DFT results

With PW91, we obtain for Ge$_{3}$C (No. 115) an electronic density of states near the Fermi level (within about 0.2 eV) of 0.102 states/eV per atom.
Calculations on Ta$_{3}$Nb$_{3}$Sn$_{2}$ (No. 25) (uniaxially strained by -1% along [100]) with DFT-LDA yield an electronic density of states near the Fermi level (within about 0.2 eV) of 1.135 states/eV per atom.
Calculations on Zr$_{2}$Al (No. 140) (+1% isotropic strain within the (001) plane) with GGA-PBEsol yield an electronic density of states near the Fermi level (within about 0.2 eV) of 1.102 states/eV per atom, a strain energy per atom of 1.538 meV/atom and an average in-plane stress (tensile positive) of 0.873 GPa.
With GGA-PBEsol, we obtain for HgGa$_{2}$ (No. 140) (same cell size and shape as AuGa$_{2}$) an electronic density of states near the Fermi level (within about 0.2 eV) of 0.358 states/eV per atom.
With DFT-LDA, we obtain for AuBSi (No. 194) (same cell size and shape as AgBSi) an electronic density of states near the Fermi level (within about 0.2 eV) of 0.163 states/eV per atom.
With GGA-PBE, we obtain for Cu3Au-type MnPd$_{3}$ an electronic density of states near the Fermi level (within about 0.2 eV) of 0.901 states/eV per atom, an average electron speed at the Fermi level of 3.438 10⁵ m/s, a spin polarisation of the electronic states near the Fermi level of -13.06 % and a max. atomic spin moment m$_{s}$ of 3.861 μ_B. When MnPd3 (long-period Cu3Au-type superlattice, I4/mmm) is measured, the ordered moment is 4.1 μB (powder, for Mn, neutron diffraction).
With LDA (VWN), we obtain for CuO2 (Cmcm) (at 20 GPa) an electronic density of states near the Fermi level (within about 0.2 eV) of 0.760 states/eV per atom.
With DFT-LDA, we obtain for Si$_{2}$CGe (No. 156) an electronic density of states near the Fermi level (within about 0.2 eV) of 0.225 states/eV per atom and an average electron speed at the Fermi level of 5.450 10⁵ m/s.
With WC, we obtain for L12 LuGa$_{3}$ (uniaxially strained by +1.5% along [111]) an electronic density of states near the Fermi level (within about 0.2 eV) of 0.379 states/eV per atom and an average electron speed at the Fermi level of 7.950 10⁵ m/s.
Calculations on TlGaSTe (No. 69) (pressurized to 1 GPa) with MS2 yield an electronic density of states near the Fermi level (within about 0.2 eV) of 0.228 states/eV per atom.
Calculations on TiNbCN (R3m) (on the lattice of CrNbCN) with vdW-DF yield an electronic density of states near the Fermi level (within about 0.2 eV) of 0.376 states/eV per atom.
With GGA-PBE, we obtain for Fe3SnGe (R3m) (-2.25% biaxial strain in the (0001) plane, other dimensions held) an electronic density of states near the Fermi level (within about 0.2 eV) of 0.630 states/eV per atom, a spin polarisation of the electronic states near the Fermi level of 7.40 %, a max. atomic spin moment m$_{s}$ of 2.046 μ_B, a strain energy per atom of 17.25 meV/atom and an average in-plane stress (tensile positive) of -8.464 GPa.